Task: estimate the SOGGA result for PdPtSi2 [P4mm] (+1% uniaxial strain along [100]).
Answer: DOS near E$_F$ (about ±0.2 eV) 0.186 states/eV per atom, Fermi-surface average of v$_F$ 7.357 10⁵ m/s, E(ε) − E(0) 0.458 meV atom⁻¹ and σ (uniaxial, tension positive) 1.005 GPa

Q: What does PBEsol give for Rh$_6$AgCu intermetallic [C2/m, No. 12]?
A: The DOS near E$_F$ (about ±0.2 eV) is 1.255 states/eV per atom.

Task: estimate the LDA+SOC result for HfPo [P63/mmc].
Answer: DOS near E$_F$ (about ±0.2 eV) 0.606 states/eV per atom and Fermi-surface average of v$_F$ 2.259 10⁵ m/s

Q: What does MS-PBEl give for Nb2MoS2Se4 [P3m1] (-1.2% uniaxial strain along [11-20])?
A: The DOS near E$_F$ (about ±0.2 eV) is 0.563 states/eV per atom.